First-principles data

Q: What does r²SCAN give for Ge incorporated on the Ga sublattice complexed with C incorporated on the Ga sublattice (Ge_{Ga}–C_{Ga}) in GaN?
A: The ΔE relative to the closest pair (lowest found, q = +2, d = 4.5 Å) is 0.13 eV.

Q: What does r²SCAN give for Sc incorporated on the Hf sublattice complexed with N incorporated on the O sublattice (Sc_{Hf}–N_{O}) in monoclinic HfO2?
A: The ΔE relative to the closest pair (lowest found, q = -2, d = 4.6 Å) is -0.20 eV and the ΔE relative to the closest pair (lowest found, q = -2, d = 4.92 Å) is -0.23 eV.

Q: What does r²SCAN give for P incorporated on the Si sublattice complexed with Al incorporated on the Si sublattice (P_{Si}–Al_{Si}) in 3C-SiC?
A: The ΔE relative to the closest pair (lowest found, q = 0, d = 4.36 Å) is 0.16 eV.

Task: estimate the r²SCAN result for a vacancy on the O sublattice complexed with Ge incorporated on the Zr sublattice (V_{O}–Ge_{Zr}) in m-ZrO2.
Answer: ΔE relative to the closest pair (lowest found, q = +2, d = 3.61 Å) 0.85 eV, ΔE relative to the closest pair (lowest found, q = +2, d = 3.75 Å) 0.84 eV, ΔE relative to the closest pair (lowest found, q = +2, d = 3.96 Å) 0.70 eV, ΔE relative to the closest pair (lowest found, q = +2, d = 4.31 Å) 0.63 eV, ΔE relative to the closest pair (lowest found, q = +2, d = 4.57 Å) 0.78 eV and ΔE relative to the closest pair (lowest found, q = +2, d = 4.81 Å) 0.76 eV

Q: What does r²SCAN give for Si incorporated on the Al sublattice complexed with Cl incorporated on the O sublattice (Si_{Al}–Cl_{O}) in alpha-Al2O3?
A: The ΔE relative to the closest pair (lowest found, q = +2, d = 3.22 Å) is 0.00 eV, the ΔE relative to the closest pair (lowest found, q = +2, d = 3.43 Å) is 0.00 eV, the ΔE relative to the closest pair (lowest found, q = +2, d = 3.56 Å) is -0.03 eV, the ΔE relative to the closest pair (lowest found, q = +2, d = 3.86 Å) is -0.03 eV, the ΔE relative to the closest pair (lowest found, q = +2, d = 4.16 Å) is -0.12 eV and the ΔE relative to the closest pair (lowest found, q = +2, d = 4.33 Å) is -0.20 eV.

Task: estimate the r²SCAN result for a vacancy on the Ga sublattice complexed with Mg incorporated on the Ga sublattice (V_{Ga}–Mg_{Ga}) in GaAs (remark: Mg_Ga–v_Ga can rearrange into a lower defect).
Answer: ΔE relative to the closest pair (lowest found, q = -4, d = 5.67 Å) -0.21 eV

Task: estimate the r²SCAN result for N incorporated on the O sublattice complexed with Mg incorporated on the Zn sublattice (N_{O}–Mg_{Zn}) in InGaZnO4 (#10) (ordered mixed crystal).
Answer: ΔE relative to the closest pair (lowest found, q = -1, d = 3.79 Å) -0.09 eV, ΔE relative to the closest pair (lowest found, q = -1, d = 3.85 Å) -0.10 eV, ΔE relative to the closest pair (lowest found, q = -1, d = 4.04 Å) -0.11 eV and ΔE relative to the closest pair (lowest found, q = -1, d = 5.02 Å) -0.10 eV

Task: estimate the r²SCAN result for P at a substitutional site complexed with P at a substitutional site (P_{Si}–P_{Si}) in Si.
Answer: ΔE relative to the closest pair (lowest found, q = +2, d = 3.85 Å) -0.54 eV, ΔE relative to the closest pair (lowest found, q = +2, d = 4.52 Å) -0.63 eV and ΔE relative to the closest pair (lowest found, q = +2, d = 5.45 Å) -0.66 eV